Relaxed structures from a DFT study of these cases:
- the reaction Sn* + 4 CH3SH(g) → Sn vacancy holding 4 H + Sn(SCH3)4(g) at a top Sn atom (originally bonded to 5 O) on bare rutile SnO2(110)
- the etch reaction SnO2(s) + 4 CH3SH(g) → Sn(SCH3)4(g) + 2 H2O(g) of bulk SnO2 (P42/mnm)
- a top Sn atom (originally bonded to 5 O) carrying 3 SCH3 (the surface has 3 H on its O atoms) on bare rutile SnO2(110)

They can include metastable forms and reference structures, such as a clean host or a free molecule. Learned potentials proposed many of the starting structures, and made any amorphous part.

A slab (C4H16O96S4Sn48), relaxed in r2SCAN+rVV10 with the first 72 atoms held:
168
Lattice="11.7086 0 0 4.0184 10.9974 0 0 0 32.5" pbc="T T F"
O 7.163 0.916 6
O 9.784 2.749 6
O 12.405 4.582 6
O 3.318 6.415 6
O 5.939 8.248 6
O 8.56 10.081 6
Sn 5.852 0 7.164
Sn 8.473 1.833 7.164
Sn 11.095 3.666 7.164
Sn 13.716 5.498 7.164
Sn 4.628 7.331 7.164
Sn 7.25 9.164 7.164
O 9.682 0.104 7.285
O 4.644 1.728 7.286
O 12.303 1.937 7.285
O 7.265 3.561 7.286
O 3.216 3.77 7.285
O 9.886 5.394 7.286
O 5.837 5.603 7.285
O 12.507 7.226 7.286
O 8.458 7.436 7.285
O 3.42 9.059 7.286
O 11.079 9.269 7.285
O 6.041 10.892 7.286
Sn 11.706 0 7.57
Sn 2.619 1.833 7.57
Sn 5.24 3.666 7.57
Sn 7.861 5.498 7.57
Sn 10.482 7.331 7.57
Sn 13.104 9.164 7.57
O 7.163 0.916 8.616
O 9.784 2.749 8.616
O 12.405 4.582 8.616
O 3.318 6.415 8.616
O 5.939 8.248 8.616
O 8.56 10.08 8.616
O 11.706 0 9.556
O 2.619 1.833 9.556
O 5.24 3.666 9.556
O 7.861 5.499 9.556
O 10.482 7.332 9.556
O 13.103 9.165 9.556
Sn 7.163 0.916 10.634
Sn 9.784 2.749 10.634
Sn 12.405 4.582 10.634
Sn 3.317 6.415 10.634
Sn 5.939 8.248 10.634
Sn 8.56 10.081 10.634
O 9.226 0.756 10.745
O 5.099 1.077 10.744
O 11.847 2.589 10.745
O 7.72 2.91 10.744
O 2.76 4.421 10.745
O 10.341 4.743 10.744
O 5.381 6.254 10.745
O 12.962 6.576 10.744
O 8.002 8.087 10.745
O 3.875 8.409 10.744
O 10.623 9.92 10.745
O 6.496 10.242 10.744
Sn 1.308 0.916 10.898
Sn 3.929 2.749 10.898
Sn 6.551 4.582 10.898
Sn 9.172 6.415 10.898
Sn 11.793 8.248 10.898
Sn 14.414 10.081 10.898
O 11.706 0 12.166
O 2.619 1.833 12.166
O 5.24 3.666 12.166
O 7.861 5.498 12.166
O 10.482 7.331 12.166
O 13.104 9.164 12.166
O 7.184 0.929 12.708
O 9.785 2.772 12.733
O 12.383 4.574 12.743
O 3.332 6.442 12.725
O 8.53 10.054 12.72
O 5.943 8.242 12.755
Sn 5.846 -0.001 13.934
Sn 8.488 1.849 14.018
Sn 13.716 5.511 13.973
O 9.658 0.167 14.143
O 4.68 1.673 14.102
Sn 11.083 3.662 14.058
O 3.163 3.828 14.108
O 5.793 5.645 14.149
O 12.537 7.179 14.138
Sn 4.645 7.344 14.067
Sn 7.224 9.152 14.068
O 11.041 9.324 14.109
Sn 2.623 1.84 14.242
O 12.27 1.993 14.174
O 7.292 3.513 14.162
Sn 5.22 3.661 14.225
O 9.912 5.354 14.209
Sn 7.845 5.499 14.227
Sn 10.482 7.348 14.231
O 8.423 7.482 14.179
O 3.459 9.016 14.157
Sn 13.105 9.173 14.204
O 6.074 10.847 14.165
Sn 0.003 0.003 14.256
O 7.151 0.893 15.282
O 3.303 6.386 15.311
O 8.595 10.093 15.3
O 9.787 2.749 15.37
O 12.432 4.586 15.372
O 5.946 8.233 15.447
H 12.092 5.073 16.147
O 5.175 3.607 16.242
O 13.087 9.2 16.203
O 2.682 1.866 16.255
O 7.766 5.526 16.269
O 10.533 7.354 16.27
O 4.046 10.969 16.301
Sn 7.206 0.896 17.256
Sn 3.232 6.454 17.296
Sn 8.586 10.061 17.278
Sn 9.864 2.8 17.425
O 9.204 0.784 17.525
O 7.734 2.858 17.451
O 5.261 6.222 17.511
Sn 9.188 6.38 17.509
O 8.061 8.108 17.497
O 3.863 8.38 17.491
O 6.582 10.241 17.487
Sn 1.351 0.993 17.621
O 5.191 0.989 17.613
Sn 6.475 4.535 17.561
O 13.017 6.576 17.621
Sn 5.938 8.232 17.574
Sn 11.901 8.236 17.636
O 10.625 9.934 17.558
Sn 14.39 10.066 17.586
Sn 3.97 2.689 17.746
O 10.24 4.73 17.672
O 11.763 2.484 17.764
O 2.885 4.494 17.807
H 1.925 4.355 17.887
O 2.665 1.771 18.906
O 5.376 3.557 18.892
O 7.818 5.476 18.905
O 10.396 7.457 18.854
O 13.094 9.265 18.87
O 4.104 10.832 18.915
H 11.625 4.68 19.549
H 11.483 0.33 19.681
H 10.579 7.055 19.734
H 6.997 1.921 19.85
H 8.082 0.469 20.035
S 6.114 8.198 20.016
H 4.478 6.398 20.108
S 9.357 2.476 20.18
H 3.687 8.014 20.183
C 7.841 1.477 20.387
C 4.544 7.417 20.499
Sn 8.487 4.73 20.635
C 11.798 4.764 20.622
H 12.732 5.296 20.798
H 5.311 4.001 20.857
H 11.844 3.784 21.091
H 7.598 1.43 21.447
S 10.507 5.799 21.418
H 4.553 7.362 21.588
C 5.39 4.082 21.942
H 4.618 4.75 22.317
H 5.28 3.099 22.394
S 6.989 4.793 22.478

A slab (C4H16O96S4Sn48), relaxed in r2SCAN+rVV10 with the first 72 atoms held:
168
Lattice="11.7086 0 0 4.0184 10.9974 0 0 0 32.5" pbc="T T F"
O 7.163 0.916 6
O 9.784 2.749 6
O 12.405 4.582 6
O 3.318 6.415 6
O 5.939 8.248 6
O 8.56 10.081 6
Sn 5.852 0 7.164
Sn 8.473 1.833 7.164
Sn 11.095 3.666 7.164
Sn 13.716 5.498 7.164
Sn 4.628 7.331 7.164
Sn 7.25 9.164 7.164
O 9.682 0.104 7.285
O 4.644 1.728 7.286
O 12.303 1.937 7.285
O 7.265 3.561 7.286
O 3.216 3.77 7.285
O 9.886 5.394 7.286
O 5.837 5.603 7.285
O 12.507 7.226 7.286
O 8.458 7.436 7.285
O 3.42 9.059 7.286
O 11.079 9.269 7.285
O 6.041 10.892 7.286
Sn 11.706 0 7.57
Sn 2.619 1.833 7.57
Sn 5.24 3.666 7.57
Sn 7.861 5.498 7.57
Sn 10.482 7.331 7.57
Sn 13.104 9.164 7.57
O 7.163 0.916 8.616
O 9.784 2.749 8.616
O 12.405 4.582 8.616
O 3.318 6.415 8.616
O 5.939 8.248 8.616
O 8.56 10.08 8.616
O 11.706 0 9.556
O 2.619 1.833 9.556
O 5.24 3.666 9.556
O 7.861 5.499 9.556
O 10.482 7.332 9.556
O 13.103 9.165 9.556
Sn 7.163 0.916 10.634
Sn 9.784 2.749 10.634
Sn 12.405 4.582 10.634
Sn 3.317 6.415 10.634
Sn 5.939 8.248 10.634
Sn 8.56 10.081 10.634
O 9.226 0.756 10.745
O 5.099 1.077 10.744
O 11.847 2.589 10.745
O 7.72 2.91 10.744
O 2.76 4.421 10.745
O 10.341 4.743 10.744
O 5.381 6.254 10.745
O 12.962 6.576 10.744
O 8.002 8.087 10.745
O 3.875 8.409 10.744
O 10.623 9.92 10.745
O 6.496 10.242 10.744
Sn 1.308 0.916 10.898
Sn 3.929 2.749 10.898
Sn 6.551 4.582 10.898
Sn 9.172 6.415 10.898
Sn 11.793 8.248 10.898
Sn 14.414 10.081 10.898
O 11.706 0 12.166
O 2.619 1.833 12.166
O 5.24 3.666 12.166
O 7.861 5.498 12.166
O 10.482 7.331 12.166
O 13.104 9.164 12.166
O 7.183 0.933 12.713
O 9.781 2.775 12.736
O 12.378 4.576 12.744
O 3.33 6.445 12.725
O 8.531 10.058 12.722
O 5.94 8.244 12.756
Sn 5.847 0.001 13.939
Sn 8.487 1.851 14.026
Sn 13.712 5.512 13.973
O 9.658 0.168 14.14
O 4.68 1.672 14.103
Sn 11.079 3.663 14.063
O 3.159 3.828 14.102
O 5.791 5.645 14.145
O 12.535 7.184 14.148
Sn 4.644 7.345 14.069
Sn 7.224 9.155 14.065
O 11.041 9.328 14.103
Sn 2.622 1.843 14.247
O 12.27 1.993 14.173
O 7.288 3.513 14.168
Sn 5.215 3.662 14.219
O 9.913 5.359 14.211
Sn 7.845 5.501 14.219
Sn 10.481 7.352 14.229
O 8.423 7.486 14.171
O 3.459 9.017 14.163
Sn 13.104 9.176 14.205
O 6.074 10.848 14.17
Sn 0.002 0.005 14.256
O 7.157 0.883 15.296
O 3.298 6.387 15.308
O 8.597 10.088 15.308
O 9.787 2.745 15.377
O 12.431 4.583 15.37
O 5.957 8.231 15.451
O 5.156 3.604 16.233
H 12.094 5.047 16.161
O 7.76 5.545 16.248
O 13.073 9.23 16.206
O 2.688 1.863 16.262
O 10.513 7.394 16.27
O 4.042 10.974 16.301
Sn 7.21 0.899 17.273
Sn 3.224 6.459 17.292
Sn 8.578 10.074 17.285
Sn 9.862 2.823 17.441
O 7.733 2.866 17.44
Sn 6.458 4.539 17.519
O 5.251 6.229 17.478
Sn 9.189 6.382 17.495
O 3.861 8.389 17.483
O 6.574 10.23 17.5
O 9.205 0.801 17.578
Sn 1.35 0.997 17.618
O 5.193 0.996 17.617
O 10.256 4.749 17.618
O 13.01 6.586 17.599
O 8.075 8.119 17.572
Sn 5.935 8.225 17.575
Sn 11.899 8.245 17.632
O 10.613 9.932 17.609
Sn 14.391 10.076 17.589
O 11.754 2.475 17.77
Sn 3.971 2.7 17.773
O 2.88 4.5 17.81
H 1.926 4.37 17.951
O 7.775 5.511 18.837
O 2.669 1.756 18.909
O 5.392 3.579 18.892
O 10.456 7.36 18.902
O 13.1 9.261 18.872
O 4.11 10.833 18.924
H 10.827 6.737 19.548
H 11.484 0.365 19.664
H 7.063 1.824 19.918
H 8.313 0.511 20.049
S 6.03 8.125 20.037
H 4.322 6.392 20.078
H 3.591 8.045 20.087
S 9.335 2.665 20.235
C 7.961 1.472 20.434
C 4.405 7.417 20.45
Sn 8.11 4.768 20.637
H 8.991 8.111 20.864
H 7.726 1.372 21.492
H 4.356 7.372 21.538
S 9.818 6.012 21.772
S 6.11 4.355 21.862
C 9.124 7.7 21.86
H 8.18 7.715 22.398
H 9.865 8.283 22.404
C 6.72 4.82 23.524
H 6.968 5.877 23.581
H 7.576 4.222 23.829
H 5.889 4.615 24.198

A slab (C4H16O96S4Sn48), relaxed in r2SCAN+rVV10 with the first 72 atoms held:
168
Lattice="11.7086 0 0 4.0184 10.9974 0 0 0 32.5" pbc="T T F"
O 7.163 0.916 6
O 9.784 2.749 6
O 12.405 4.582 6
O 3.318 6.415 6
O 5.939 8.248 6
O 8.56 10.081 6
Sn 5.852 0 7.164
Sn 8.473 1.833 7.164
Sn 11.095 3.666 7.164
Sn 13.716 5.498 7.164
Sn 4.628 7.331 7.164
Sn 7.25 9.164 7.164
O 9.682 0.104 7.285
O 4.644 1.728 7.286
O 12.303 1.937 7.285
O 7.265 3.561 7.286
O 3.216 3.77 7.285
O 9.886 5.394 7.286
O 5.837 5.603 7.285
O 12.507 7.226 7.286
O 8.458 7.436 7.285
O 3.42 9.059 7.286
O 11.079 9.269 7.285
O 6.041 10.892 7.286
Sn 11.706 0 7.57
Sn 2.619 1.833 7.57
Sn 5.24 3.666 7.57
Sn 7.861 5.498 7.57
Sn 10.482 7.331 7.57
Sn 13.104 9.164 7.57
O 7.163 0.916 8.616
O 9.784 2.749 8.616
O 12.405 4.582 8.616
O 3.318 6.415 8.616
O 5.939 8.248 8.616
O 8.56 10.08 8.616
O 11.706 0 9.556
O 2.619 1.833 9.556
O 5.24 3.666 9.556
O 7.861 5.499 9.556
O 10.482 7.332 9.556
O 13.103 9.165 9.556
Sn 7.163 0.916 10.634
Sn 9.784 2.749 10.634
Sn 12.405 4.582 10.634
Sn 3.317 6.415 10.634
Sn 5.939 8.248 10.634
Sn 8.56 10.081 10.634
O 9.226 0.756 10.745
O 5.099 1.077 10.744
O 11.847 2.589 10.745
O 7.72 2.91 10.744
O 2.76 4.421 10.745
O 10.341 4.743 10.744
O 5.381 6.254 10.745
O 12.962 6.576 10.744
O 8.002 8.087 10.745
O 3.875 8.409 10.744
O 10.623 9.92 10.745
O 6.496 10.242 10.744
Sn 1.308 0.916 10.898
Sn 3.929 2.749 10.898
Sn 6.551 4.582 10.898
Sn 9.172 6.415 10.898
Sn 11.793 8.248 10.898
Sn 14.414 10.081 10.898
O 11.706 0 12.166
O 2.619 1.833 12.166
O 5.24 3.666 12.166
O 7.861 5.498 12.166
O 10.482 7.331 12.166
O 13.104 9.164 12.166
O 7.184 0.928 12.709
O 9.784 2.772 12.732
O 12.383 4.575 12.742
O 3.331 6.443 12.725
O 8.531 10.053 12.72
O 5.942 8.242 12.755
Sn 9.864 10.996 13.936
Sn 8.487 1.849 14.017
Sn 13.717 5.511 13.974
O 9.658 0.167 14.144
O 4.68 1.672 14.102
Sn 11.084 3.663 14.055
O 3.162 3.827 14.106
O 5.792 5.645 14.147
O 12.537 7.18 14.14
Sn 4.645 7.344 14.068
Sn 7.223 9.152 14.067
O 11.041 9.324 14.111
Sn 2.624 1.84 14.247
O 12.271 1.994 14.174
O 7.291 3.512 14.16
Sn 5.219 3.66 14.226
O 9.913 5.355 14.208
Sn 7.844 5.499 14.223
Sn 10.483 7.348 14.23
O 8.424 7.483 14.178
O 3.459 9.017 14.157
Sn 13.105 9.173 14.205
O 6.074 10.847 14.167
Sn 0.004 0.003 14.256
O 7.153 0.892 15.284
O 3.301 6.388 15.312
O 8.594 10.093 15.301
O 9.79 2.747 15.367
O 12.431 4.585 15.372
O 5.948 8.233 15.446
H 12.093 5.071 16.148
O 5.17 3.604 16.241
O 13.087 9.203 16.205
O 2.683 1.865 16.262
O 7.765 5.523 16.258
O 10.534 7.356 16.27
O 4.044 10.974 16.302
Sn 7.204 0.898 17.259
Sn 3.231 6.456 17.297
Sn 8.584 10.061 17.279
Sn 9.862 2.802 17.419
O 7.737 2.86 17.444
O 9.203 0.787 17.539
O 5.26 6.226 17.501
Sn 9.187 6.376 17.498
O 8.059 8.107 17.501
O 3.865 8.383 17.493
O 6.58 10.235 17.498
Sn 1.351 0.993 17.624
O 5.19 0.987 17.617
Sn 6.466 4.535 17.554
O 13.017 6.579 17.623
Sn 5.94 8.228 17.574
Sn 11.902 8.239 17.637
O 10.624 9.933 17.56
Sn 14.391 10.069 17.588
O 10.242 4.728 17.675
O 11.752 2.474 17.789
Sn 3.974 2.692 17.768
O 2.885 4.495 17.806
H 1.927 4.359 17.902
O 10.394 7.451 18.849
O 2.662 1.766 18.912
O 5.388 3.557 18.901
O 7.813 5.493 18.87
O 13.094 9.265 18.873
O 4.106 10.828 18.92
H 11.52 4.754 19.641
H 11.476 0.344 19.671
H 6.935 1.915 19.839
H 10.532 7.095 19.751
H 8.038 0.469 20.008
S 6.087 8.182 20.03
H 4.493 6.342 20.143
H 3.662 7.949 20.112
S 9.288 2.484 20.215
C 7.776 1.466 20.377
C 4.516 7.38 20.484
Sn 8.382 4.72 20.614
C 11.665 4.841 20.719
H 12.582 5.394 20.917
H 11.722 3.861 21.187
H 7.513 1.39 21.431
S 10.332 5.848 21.486
H 4.475 7.371 21.573
S 6.534 4.689 22.107
H 6.988 7.041 22.551
C 7.004 6.125 23.139
H 7.975 5.984 23.611
H 6.24 6.18 23.913

A slab (C4H16O96S4Sn48), relaxed in r2SCAN+rVV10 with the first 72 atoms held:
168
Lattice="11.7086 0 0 4.0184 10.9974 0 0 0 32.5" pbc="T T F"
O 7.163 0.916 6
O 9.784 2.749 6
O 12.405 4.582 6
O 3.318 6.415 6
O 5.939 8.248 6
O 8.56 10.081 6
Sn 5.852 0 7.164
Sn 8.473 1.833 7.164
Sn 11.095 3.666 7.164
Sn 13.716 5.498 7.164
Sn 4.628 7.331 7.164
Sn 7.25 9.164 7.164
O 9.682 0.104 7.285
O 4.644 1.728 7.286
O 12.303 1.937 7.285
O 7.265 3.561 7.286
O 3.216 3.77 7.285
O 9.886 5.394 7.286
O 5.837 5.603 7.285
O 12.507 7.226 7.286
O 8.458 7.436 7.285
O 3.42 9.059 7.286
O 11.079 9.269 7.285
O 6.041 10.892 7.286
Sn 11.706 0 7.57
Sn 2.619 1.833 7.57
Sn 5.24 3.666 7.57
Sn 7.861 5.498 7.57
Sn 10.482 7.331 7.57
Sn 13.104 9.164 7.57
O 7.163 0.916 8.616
O 9.784 2.749 8.616
O 12.405 4.582 8.616
O 3.318 6.415 8.616
O 5.939 8.248 8.616
O 8.56 10.08 8.616
O 11.706 0 9.556
O 2.619 1.833 9.556
O 5.24 3.666 9.556
O 7.861 5.499 9.556
O 10.482 7.332 9.556
O 13.103 9.165 9.556
Sn 7.163 0.916 10.634
Sn 9.784 2.749 10.634
Sn 12.405 4.582 10.634
Sn 3.317 6.415 10.634
Sn 5.939 8.248 10.634
Sn 8.56 10.081 10.634
O 9.226 0.756 10.745
O 5.099 1.077 10.744
O 11.847 2.589 10.745
O 7.72 2.91 10.744
O 2.76 4.421 10.745
O 10.341 4.743 10.744
O 5.381 6.254 10.745
O 12.962 6.576 10.744
O 8.002 8.087 10.745
O 3.875 8.409 10.744
O 10.623 9.92 10.745
O 6.496 10.242 10.744
Sn 1.308 0.916 10.898
Sn 3.929 2.749 10.898
Sn 6.551 4.582 10.898
Sn 9.172 6.415 10.898
Sn 11.793 8.248 10.898
Sn 14.414 10.081 10.898
O 11.706 0 12.166
O 2.619 1.833 12.166
O 5.24 3.666 12.166
O 7.861 5.498 12.166
O 10.482 7.331 12.166
O 13.104 9.164 12.166
O 7.184 0.928 12.709
O 9.785 2.772 12.732
O 12.383 4.575 12.742
O 3.332 6.443 12.725
O 8.531 10.053 12.72
O 5.942 8.242 12.754
Sn 9.864 10.996 13.936
Sn 8.487 1.849 14.017
Sn 13.717 5.511 13.973
O 9.658 0.167 14.144
O 4.68 1.672 14.102
Sn 11.084 3.663 14.054
O 3.162 3.827 14.107
O 5.792 5.645 14.147
O 12.537 7.18 14.14
Sn 4.645 7.344 14.068
Sn 7.223 9.152 14.067
O 11.041 9.324 14.111
Sn 2.624 1.84 14.246
O 12.271 1.994 14.174
O 7.291 3.512 14.159
Sn 5.219 3.66 14.226
O 9.913 5.354 14.207
Sn 7.844 5.499 14.224
Sn 10.483 7.348 14.23
O 8.424 7.482 14.179
O 3.459 9.017 14.157
Sn 13.105 9.173 14.205
O 6.074 10.847 14.166
Sn 0.004 0.003 14.256
O 7.152 0.892 15.284
O 3.301 6.388 15.312
O 8.594 10.093 15.302
O 9.789 2.749 15.367
O 12.432 4.585 15.371
O 5.947 8.234 15.446
H 12.095 5.073 16.148
O 5.172 3.603 16.241
O 13.087 9.202 16.204
O 2.684 1.865 16.262
O 7.766 5.522 16.259
O 10.534 7.353 16.27
O 4.044 10.973 16.302
Sn 7.204 0.897 17.258
Sn 3.232 6.455 17.297
Sn 8.584 10.061 17.279
Sn 9.862 2.8 17.419
O 7.737 2.859 17.445
O 9.203 0.786 17.536
O 5.26 6.226 17.501
Sn 9.187 6.376 17.499
O 8.059 8.107 17.501
O 3.864 8.383 17.491
O 6.58 10.235 17.498
Sn 1.351 0.994 17.623
O 5.19 0.986 17.617
Sn 6.467 4.534 17.556
O 13.017 6.578 17.622
Sn 5.939 8.229 17.575
Sn 11.902 8.238 17.637
O 10.625 9.933 17.559
Sn 14.39 10.068 17.587
O 10.239 4.726 17.683
O 11.753 2.477 17.784
Sn 3.974 2.692 17.768
O 2.885 4.495 17.804
H 1.927 4.359 17.899
O 2.661 1.768 18.912
O 5.387 3.558 18.902
O 7.814 5.492 18.873
O 10.394 7.452 18.85
O 13.094 9.265 18.872
O 4.107 10.828 18.917
H 11.539 4.728 19.634
H 11.485 0.328 19.681
H 10.542 7.084 19.747
H 6.936 1.924 19.844
H 8.028 0.47 20.012
S 6.077 8.182 20.031
H 4.503 6.325 20.128
H 3.655 7.923 20.113
S 9.293 2.477 20.212
C 7.775 1.47 20.38
C 4.515 7.359 20.479
Sn 8.402 4.715 20.609
C 11.686 4.818 20.711
H 12.607 5.367 20.906
H 11.736 3.841 21.184
H 7.515 1.397 21.435
S 10.359 5.836 21.475
H 4.474 7.341 21.568
S 6.571 4.702 22.122
H 7.069 7.047 22.561
C 7.076 6.131 23.15
H 8.049 5.972 23.611
H 6.321 6.2 23.932
